First-principles data

crystal & system & method & Y 5s contribution to the orbital occupied by the extra electron at the optimized anion geometry [%] & Y 4d contribution to the orbital occupied by the extra electron at the optimized anion geometry [%] & fraction of the relaxed anion's excess-electron orbital outside the occupied free-atom shells [%] & RMS orbital radius of the additional electron in the relaxed negative ion [Å] \\
\hline
gaseous YCl3(NMe3) & name: trichloro(trimethylamine)yttrium & ωB97M-V//ωB97X-D3(BJ) & 45 & 24 & 24 & 2.5 \\